We ran optB88-vdW on MgZrIrIn (space group F-43m) (+3% biaxial strain in the (001) plane, other dimensions held) and found that its strain energy per atom is 27.08 meV/atom and its mean in-plane stress σ∥ (positive = tensile) is 7.381 GPa. When ZrS3 (space group P2_1/m) (+0.75% uniaxial deformation along [100]) is calculated with r2SCAN+D3(BJ), the strain energy per atom is 0.331 meV/atom and the applied uniaxial stress (σ > 0 for tension) is 0.771 GPa. We ran PET-OMat-S (machine-learned potential) on rhombohedral perovskite KNbO3 (-0.75% uniaxial deformation along [1-100]) and found that its strain energy per atom is -0.158 meV/atom and its applied uniaxial stress (σ > 0 for tension) is -0.291 GPa. We ran DFT (LDA) on SrMg2P2 (space group P-3m1) (+2.4% [0001] uniaxial strain, lateral dimensions fixed) and found that its strain energy per atom is 4.208 meV/atom and its applied uniaxial stress (σ > 0 for tension) is 2.466 GPa. We ran DFT (LDA) on SiGe9 (space group I-4m2) (+1.6% [110] uniaxial strain, lateral dimensions fixed) and found that its strain energy per atom is 2.259 meV/atom and its applied uniaxial stress (σ > 0 for tension) is 2.080 GPa. When Zn2GaPN4 (space group I-4) (+1% biaxial strain parallel to (001)) is calculated with DFT-r2SCAN, the strain energy per atom is 1.666 meV/atom and the mean in-plane stress σ∥ (positive = tensile) is 2.495 GPa. When tetragonal PdO (+3% uniaxial deformation along [001]) is calculated with OFR2, the strain energy per atom is 6.049 meV/atom and the applied uniaxial stress (σ > 0 for tension) is 5.352 GPa. When AlBAs2 (space group R3m) (-1% biaxial strain parallel to (0001)) is calculated with DFT-PBEsol, the strain energy per atom is 2.384 meV/atom and the mean in-plane stress σ∥ (positive = tensile) is -1.994 GPa. We ran DFT-r2SCAN on AuGaSe2 (space group P42/m) (+2% biaxial strain in the (110) plane) and found that its strain energy per atom is 2.553 meV/atom and its mean in-plane stress σ∥ (positive = tensile) is 0.659 GPa. When Mg2HgZnTe4 (space group Pmm2) (+0.8% biaxial strain parallel to (100)) is calculated with MACE-MPA-0 (machine-learned potential), the strain energy per atom is 0.899 meV/atom and the mean in-plane stress σ∥ (positive = tensile) is 0.528 GPa. We ran DFT-r2SCAN on NbFe2In (space group Fm-3m) (+2% equibiaxial strain in (110), other strain components zero) and found that its strain energy per atom is 16.34 meV/atom and its mean in-plane stress σ∥ (positive = tensile) is 8.817 GPa. When 1T-SnS2 (-3% uniaxial deformation along [1-100]) is calculated with rev-vdW-DF2, the strain energy per atom is 7.602 meV/atom and the applied uniaxial stress (σ > 0 for tension) is -3.474 GPa. We ran DFT-PBEsol on Zn2SSe (space group P3m1) (+0.75% uniaxial deformation along [0001]) and found that its strain energy per atom is 0.259 meV/atom and its applied uniaxial stress (σ > 0 for tension) is 0.870 GPa. We ran CHGNet 0.3.0 (machine-learned potential) on Pb3SnSe4 (space group R-3m) (-1% biaxial strain in the (0001) plane) and found that its strain energy per atom is 0.332 meV/atom and its mean in-plane stress σ∥ (positive = tensile) is -0.164 GPa. When Hg2Zn3S2Te3 (space group R3m) (+1.5% [1-100]/[11-20] shear strain) is calculated with Stillinger-Weber (force field), the strain energy per atom is 0.445 meV/atom and the shear stress is 0.355 GPa. When Ba4CaSe5 (space group R-3m) (+3.38% [0001]/[1-100] shear strain) is calculated with PET-MAD-S 1.6 (machine-learned potential), the strain energy per atom is 4.047 meV/atom and the shear stress is 1.126 GPa. When 2H-SiGe (-1.2% biaxial strain parallel to (0001)) is calculated with DFT-PBEsol, the strain energy per atom is 4.008 meV/atom and the mean in-plane stress σ∥ (positive = tensile) is -2.564 GPa. We ran PET-MAD-S 1.6 (machine-learned potential) on TaIrSi (space group F-43m) (-4.5% uniaxial deformation along [111]) and found that its strain energy per atom is 32.72 meV/atom and its applied uniaxial stress (σ > 0 for tension) is -13.64 GPa. We ran PET-OMat-S (machine-learned potential) on Co2RuSi2 (space group I4/mmm) (+1% biaxial strain parallel to (001)) and found that its strain energy per atom is 1.694 meV/atom and its mean in-plane stress σ∥ (positive = tensile) is 2.194 GPa. We ran DFT-r2SCAN on Y2CN2O2 (space group P63/mmc) (+0.75% uniaxial strain along [0001]) and found that its strain energy per atom is 0.471 meV/atom and its applied uniaxial stress (σ > 0 for tension) is 1.448 GPa. We ran DFT-r2SCAN on Ba2BiNbO6 (space group C2/m) (+0.8% uniaxial deformation along [001]) and found that its strain energy per atom is 0.522 meV/atom and its applied uniaxial stress (σ > 0 for tension) is 1.331 GPa. When Ga2AlAs3 (space group I-4m2) (+1% biaxial strain parallel to (001)) is calculated with DFT-PBEsol, the strain energy per atom is 1.449 meV/atom and the mean in-plane stress σ∥ (positive = tensile) is 1.077 GPa. We ran MACE-MPA-0 (machine-learned potential) on wurtzite MgTe (+4.5% [11-20]/[1-100] shear strain) and found that its strain energy per atom is 2.465 meV/atom and its shear stress is 0.516 GPa. We ran DFT-r2SCAN on In2AlP2As (space group P3m1) (-3% biaxial strain parallel to (0001)) and found that its strain energy per atom is 22.61 meV/atom and its mean in-plane stress σ∥ (positive = tensile) is -5.051 GPa. We ran SCAN+rVV10 on rock-salt MgSe (+1.8% [110]/[001] shear strain) and found that its strain energy per atom is 1.018 meV/atom and its shear stress is 0.892 GPa. When Y2TeSeF2 (space group C2/m) (+1% equibiaxial strain in (010), other strain components zero) is calculated with DFT-r2SCAN, the strain energy per atom is 2.280 meV/atom and the mean in-plane stress σ∥ (positive = tensile) is 1.571 GPa. We ran DFT-PBEsol on Cs5AgCl4 (space group I4/mmm) (+1.6% [001] uniaxial strain, lateral dimensions fixed) and found that its strain energy per atom is 0.910 meV/atom and its applied uniaxial stress (σ > 0 for tension) is 0.410 GPa. We ran r2SCAN+D3(BJ) on Bi2O2Se (space group I4/mmm) (-1% uniaxial deformation along [100]) and found that its strain energy per atom is 0.762 meV/atom and its applied uniaxial stress (σ > 0 for tension) is -1.326 GPa. We ran DFT-PBEsol on Al2Se3 (space group Cc) (+1% biaxial strain parallel to (001)) and found that its strain energy per atom is 0.948 meV/atom and its mean in-plane stress σ∥ (positive = tensile) is 0.600 GPa. When columbite TiO2 (-1.5% biaxial strain parallel to (001)) is calculated with DFT-PBEsol, the strain energy per atom is 5.254 meV/atom and the mean in-plane stress σ∥ (positive = tensile) is -5.662 GPa. We ran SevenNet-0 (machine-learned potential) on Ta6O (space group C2/m) (+2.4% biaxial strain in the (001) plane) and found that its strain energy per atom is 7.556 meV/atom and its mean in-plane stress σ∥ (positive = tensile) is 3.023 GPa. We ran r2SCAN+rVV10 on NaSnBr3 (space group Cmc2_1) (+0.5% biaxial strain parallel to (010)) and found that its strain energy per atom is 0.132 meV/atom and its mean in-plane stress σ∥ (positive = tensile) is 0.133 GPa.